W$_{3}$SnS$_{7}$Se (P3m1), neutral S vacancy (VS) (site 3 of 7), 36-atom cell, from the pure elements by hybrid DFT (HSE06) (remark: doubtful: it includes the strain energy of another functional's geometry) → formation energy -1.33 eV
Y$_{2}$TaPd$_{9}$ (P4/mmm), neutral Ta antisite on the Pd site (TaPd) (site 4 of 4), 24-atom cell, from the pure elements by optB88-vdW (remark: doubtful: it includes the strain energy of another functional's geometry) → formation energy 2.26 eV
CuRh₅Sc₂B₂ (P4/mbm, tetragonal), neutral Cu on the Rh site (4-fold site), 40-atom cell, chemical potentials of the pure elements by DFT (r2SCAN) → formation energy 1.19 eV
Sc$_{4}$AgGa$_{2}$Al (R$\bar{3}$m), neutral Al antisite on the Sc site (AlSc) (next to 1 Ag, 3 Al and 4 Ga), 32-atom cell, from the pure elements by DFT (r2SCAN) → formation energy 0.94 eV
Ag$_{3}$NbSe$_{2}$Te$_{2}$ (Cmm2), neutral Ag antisite on the Nb site (AgNb), 32-atom cell, from the pure elements by PET-OMat-S (machine-learned potential) → formation energy 4.34 eV
Ta$_{2}$Pd$_{9}$Zn (P4/mmm), neutral Pd antisite on the Ta site (PdTa), 24-atom cell, from the pure elements by MACE-MPA-0 (machine-learned potential) → formation energy 1.31 eV
Y$_{3}$Al$_{2}$ (P4/mbm), neutral Y vacancy (VY) (6-fold site), 30-atom cell, Y-rich by PET-OMat-S (machine-learned potential) → formation energy 2.84 eV
Ca$_{5}$Ge$_{3}$ (I4/mcm), neutral Ge interstitial (Ge$_{\mathrm{i}}$), 32-atom cell, Ge-rich by PET-OMat-S (machine-learned potential) → formation energy 0.69 eV
SrMgIn2Al (I-4m2), neutral Sr-on-In antisite, 25-atom cell, from the pure elements by N12 (remark: doubtful: it includes the strain energy of another functional's geometry) → formation energy 1.85 eV
Co2PdNiTe6 (R3), neutral Te vacancy (site 2 of 2), 30-atom cell, from the pure elements by DFT-PBEsol → formation energy 1.70 eV
ScCu$_{9}$In$_{2}$ (C2/m), neutral In vacancy (VIn), 36-atom cell, from the pure elements by optB88-vdW (remark: doubtful: it includes the strain energy of another functional's geometry) → formation energy 1.24 eV
Ca$_{2}$Zn$_{3}$Ga$_{4}$Al (P$\bar{4}$m2), neutral Ca interstitial (Ca$_{\mathrm{i}}$), 30-atom cell, from the pure elements by r²SCAN+SOC (remark: doubtful: it includes the strain energy of another functional's geometry) → formation energy 2.58 eV
NiAs-type magnesium selenide (P6$_{3}$/mmc), neutral Se interstitial (Se$_{\mathrm{i}}$), 36-atom cell, Se-rich by PET-OMat-S (machine-learned potential) → formation energy 2.19 eV
InAl$_{5}$P$_{2}$As$_{4}$ (Pm), neutral As vacancy (VAs) (site 3 of 4), 24-atom cell, from the pure elements by MS2 (remark: doubtful: it includes the strain energy of another functional's geometry) → formation energy 3.58 eV
SiGe (P1), neutral Ge vacancy (site 2 of 7), 28-atom cell, Ge-rich by SevenNet-l3i5 (machine-learned potential) (remark: doubtful: a label or description may not fit the structure that was computed) → formation energy 2.01 eV
Pt5SiBi (P4/mmm), neutral Pt-on-Bi antisite, 28-atom cell, from the pure elements by vdW-DF-cx (remark: doubtful: it includes the strain energy of another functional's geometry) → formation energy 0.12 eV
Hf$_{2}$WTiO$_{8}$ (C2), neutral O vacancy (VO) (next to 2 Hf and 1 Ti), 36-atom cell, from the pure elements by hybrid DFT (HSE06) (remark: doubtful: it includes the strain energy of another functional's geometry) → formation energy 5.47 eV
KAs4O6Br (P6/mmm), neutral Br interstitial, 36-atom cell, from the pure elements by hybrid DFT (HSE06) → formation energy 1.70 eV
YbAl$_{2}$Ge$_{2}$ (P$\bar{3}$m1), neutral Al antisite on the Yb site (AlYb), 30-atom cell, from the pure elements by DFT-PBEsol → formation energy 2.88 eV
BaSi2 (P4332), neutral Si interstitial, 24-atom cell, Si-rich by DFT (r2SCAN) → formation energy 2.55 eV
Ti$_{2}$WNi (P4/mmm), neutral Ni antisite on the Ti site (NiTi), 32-atom cell, from the pure elements by DFT-PBEsol → formation energy 0.85 eV
V2MoSi (P42/mmc), neutral Si-on-V antisite, 32-atom cell, from the pure elements by r²SCAN+D3(BJ)-ATM (remark: doubtful: it includes the strain energy of another functional's geometry) → formation energy 1.07 eV
Hf$_{2}$Fe$_{3}$Sn (P6$_{3}$/mmc), neutral Fe antisite on the Sn site (FeSn), 36-atom cell, from the pure elements by DFT-PBEsol → formation energy 0.45 eV
Ga$_{6}$NAs$_{4}$Sb (Cm), neutral Ga interstitial (Ga$_{\mathrm{i}}$), 36-atom cell, from the pure elements by MS-B86bl (remark: doubtful: it includes the strain energy of another functional's geometry) → formation energy 0.78 eV
C14 Nb$_{2}$Ni$_{3}$Si, neutral Nb antisite on the Ni site (NbNi), 36-atom cell, from the pure elements by MACE-MPA-0 (machine-learned potential) → formation energy 0.80 eV
Cd3Zn3S4Te2 (Cm), neutral Te-on-Zn antisite (site 1 of 3), 36-atom cell, from the pure elements by hybrid DFT (HSE06) → formation energy 2.81 eV
Pb$_{2}$CdSnTe$_{4}$ (R3m), neutral Cd antisite on the Te site (CdTe) (next to 3 Cd and 3 Pb), 32-atom cell, from the pure elements by DFT (r2SCAN) → formation energy 2.12 eV
Ni$_{7}$Cu$_{2}$ (P$\bar{3}$1m), neutral Cu vacancy (VCu), 27-atom cell, Ni-rich by DFT (r2SCAN) → formation energy 1.60 eV
NbCoNiAl (F$\bar{4}$3m), neutral Ni vacancy (VNi), 32-atom cell, from the pure elements by TM (remark: doubtful: it includes the strain energy of another functional's geometry) → formation energy 0.88 eV
HfTiN2 (P63/mmc), neutral Hf-on-Ti antisite, 32-atom cell, from the pure elements by LAK (remark: doubtful: it includes the strain energy of another functional's geometry) → formation energy -0.01 eV
CaMg3O4 (Pmmm), neutral O interstitial, 32-atom cell, from the pure elements by SevenNet-l3i5 (machine-learned potential) → formation energy 0.96 eV
Zr$_{3}$Ge$_{3}$N$_{8}$ (Imm2), neutral N vacancy (VN) (next to 3 Ge and 1 Zr), 28-atom cell, from the pure elements by DFT (r2SCAN) → formation energy 1.70 eV